Simulation summary

| Compound | Space group | Theory | abs. cross section per particle volume (small sphere in water, 400–700 nm) [μm²/μm³] | abs. cross section per particle volume (small sphere in water, 700–1350 nm) [μm²/μm³] |
|---|---|---|---|---|
| hexagonal HfTi₅ | P6̄2m, No. 189 | r2SCAN | 12 | 3.7 |
| hexagonal YHf₂B₆ | P6/mmm, No. 191 | r2SCAN | 12 | 9.5 |
| rhombohedral YSc₂MgAu₄ | R3̄m, No. 166 | r2SCAN | 27 | 5.2 |
| orthorhombic YIn₂ | Imma, No. 74 | r2SCAN | 12 | 6.0 |
| tetragonal La₂AuAl₇ | P4mm, No. 99 | r2SCAN | 12 | 4.1 |
| tetragonal ZnAl | P4/nmm, No. 129 | r2SCAN | 4.6 | 0.83 |
| rhombohedral Ru₃PtAl₄ | R3̄m, No. 166 | r2SCAN | 16 | 12 |
| tetragonal CrPdPt₂ | P4/mmm, No. 123 | r2SCAN | 16 | 3.1 |
| hexagonal Gd₆FeBi₂ | P6̄2m, No. 189 | r2SCAN+rVV10 | 14 | 6.0 |
| tetragonal RuAu₂Zn₅ | I4/mmm, No. 139 | r2SCAN | 14 | 6.2 |
| tetragonal Sr₂Pt₄InGe₃ | P4̄m2, No. 115 | r2SCAN | 28 | 6.0 |
| PdGeSe | Pca21 | r2SCAN | 9.6 | 2.3 |
| VMoCo6 | P-6m2 | r2SCAN | 5.8 | 1.8 |
| orthorhombic Y₂Zn₃Ga | Pmm2, No. 25 | r2SCAN | 25 | 6.5 |
| PdCuAg2 | Pmma | r2SCAN | 24 | 4.8 |
| monoclinic Zr₄Al₂S | C2/m, No. 12 | r2SCAN | 16 | 6.0 |
| Pt3Cu2Au | Fddd | r2SCAN | 16 | 2.9 |
| tetragonal Y₄ScPd₅ | P4/mmm, No. 123 | r2SCAN | 33 | 7.5 |
| Mg5In8Sn | I-4 | r2SCAN | 7.3 | 1.9 |
| In11Sn | P6/mmm | r2SCAN | 3.2 | 0.92 |
| tetragonal Ba₂RuRhSi₂ | P4̄m2, No. 115 | r2SCAN+rVV10 | 20 | 8.6 |
| orthorhombic Mg₂NiIn₃ | Cmcm, No. 63 | r2SCAN | 10 | 3.5 |
| cubic Y₂MgAg | Fm3̄m, No. 225 | r2SCAN | 23 | 9.1 |
| Ba2Cu6As3 | P-62m | r2SCAN | 16 | 4.1 |
| rhombohedral Y₈NiTe₄Se₃ | R3̄m, No. 166 | r2SCAN+rVV10 | 17 | 13 |
| HfCrB2 | Amm2 | r2SCAN | 13 | 3.4 |
| tetragonal SrAg₄Al₄ | I4/m, No. 87 | r2SCAN | 13 | 3.4 |
| MgZr4Zn5 | P4/mmm | r2SCAN | 14 | 4.3 |
| cubic WAl₁₂ | Im3̄, No. 204 | r2SCAN | 7.1 | 2.3 |
| tetragonal MoBe₁₂ | I4/mmm, No. 139 | r2SCAN | 15 | 5.1 |
| AuBe5-type UNi₅ | - | r2SCAN | 12 | 3.2 |
| monoclinic Ni₆Zn₅Ga | P2/m, No. 10 | r2SCAN | 25 | 5.4 |